Formula	Space group	System	Theory	Result
cesium palladium sulfide Cs2Pd3S4	Fmmm	at a temperature of 600 K	r2SCAN+rVV10	κ-weighted median phonon group velocity for transport along the most conductive direction 1.5 km s⁻¹; median heat-carrier lifetime in the most thermally conductive direction 3.4 ps
CuGe2P3	Cc	-	r2SCAN	one-dimensional rms displacement of Cu atoms at 0 K 0.045 Å; one-dimensional rms displacement of Ge atoms at 0 K 0.040 Å; one-dimensional rms displacement of P atoms at 0 K 0.047 Å
Sn2Zn2AsP3	C2	-	r2SCAN	maximum Pockels coefficient r_max 3.24 pm/V; (n³r)_max 122 pm/V; highest n³r normalized by the relative permittivity in the field direction 9.05 pm/V
calcium ruthenium oxide CaRuO4	P-1	-	r2SCAN	heat of formation -1.81 eV/atom
niobium vanadium oxide NbV2O6	P1	-	r2SCAN+U and HSE06	ε_inf 5.35; lattice contribution to the static dielectric constant 12.5; refractive index 2.31; birefringence δ 0.148; R (below Eg) 0.157; electronic contribution to the polarizability 14.6 Å³ per formula unit
27R-silicon carbide	-	at a temperature of 300 K	r2SCAN	frequency below which phonons contribute 50% of κL 167 cm-1; frequency below which phonons contribute 90% of κL 361 cm-1
FeSeO4F	C2/c	-	r2SCAN+U	upper limit of the phonon spectrum 959 cm-1; highest longitudinal-optic mode frequency at the Brillouin zone centre 958 cm-1; average phonon frequency 385 cm-1; equivalent Debye temperature for the first phonon frequency moment 738 K; width of the largest phonon bandgap 285 cm-1; zero-point energy (ZPE) 71.6 meV/atom
CdP2 (cadmium diphosphide)	I4122	at a temperature of 600 K	r2SCAN	a-axis phonon thermal conductivity κph 2.0 W m-1 K-1; lattice contribution to the b-axis thermal conductivity 2.0 W m-1 K-1; κL along c 3.3 W m-1 K-1